First-principles data

formula  space group  system  method  remark  result
cubic cadmium(II) sulfide  No. 216  As_S defect  G₀W₀@r²SCAN + r²SCAN relaxation energies  may be too deep; a charge may not be stable; not converged with the cell's size; not checked against measurements  ε(+/2+) − Ev 0.32 eV
wurtzite ZnO  P63mc  vacancy of O next to interstitial H, net spin 0 μB at charge +3 and 1 μB at charge +2, in a metastable form at charge +3  DD-r²SCAN  one charge is never the lowest (negative U); the pair isn't bound at some charges  ε(2+/3+) − Ev 1.74 eV; Ec − ε(2+/3+) 1.61 eV
magnesium aluminum oxide spinel  No. 227  As_O defect  HSE06  the host's gap may be too narrow; not checked against measurements  ε(0/+) − Ev 3.60 eV; Ec − ε(0/+) 3.58 eV; ε(-/0) − Ev 4.24 eV; Ec − ε(-/0) 2.95 eV
N_Zr substitutional defect in freestanding single-layer β-ZrNCl  -  -  r²SCAN+rVV10 with spin–orbit coupling  such values missed their lab check  ε(-/+) − Ev 1.08 eV; Ec − ε(-/+) 1.12 eV; vacuum-referenced (+1/-1) charge transition level -5.87 eV
ordered PbZr0.5Ti0.5O3  No. 160  Zn_Zr defect  DD-RSH-CAM  -  ε(2-/0) − Ev 0.54 eV; Ec − ε(2-/0) 3.84 eV
beta-Ga2O3  C2/m  Ca on Ga's site, in its lowest form at each charge  HSEsol  not checked against measurements  ε(-/0) − Ev 0.70 eV; pressure derivative of the (0/-1) level position above the valence-band maximum 9 meV/GPa; ∂(E_CBM − ε(0/-1))/∂P 35 meV/GPa
interstitial Mo solute atom in amorphous Si:H with c_H = 10 at.%  -  average of the lowest-energy sites of the cells  r2SCAN  not checked against measurements; a learned potential made the glass; charge or spin leaves the guest in some cells  ε(+/2+) − Ev 0.20 eV; ε(0/+) − Ev 0.39 eV
elemental silicon  -  Al_Si–Sn_Si center, global-minimum configuration found for each charge state  HSE06  the pair may not be bound  ε(-/0) − Ev 0.21 eV; pressure derivative of the (0/-1) level position above the valence-band maximum -1 meV/GPa; ∂(E_CBM − ε(0/-1))/∂P -16 meV/GPa